According to r²SCAN on HSE06 geometries, a vacancy on the Si sublattice paired with O in an interstitial position in 4H-silicon carbide (4H polytype, charge +1, spin 1/2, on the hexagonal site of Si, about Cs symmetry, nucleus: C with 4 Si at 1.88 to 1.89 Å, 2.88 Å from the atom with the most spin, mean of 2 alike) (remark: a lower, rearranged state exists; in a test radical the isotropic part was over 25% off the all-electron value) has a carbon-13 contact hyperfine coupling of 21.6 MHz and a ¹³C anisotropic hyperfine parameter b (A∥ = a + 2b) of 4.36 MHz.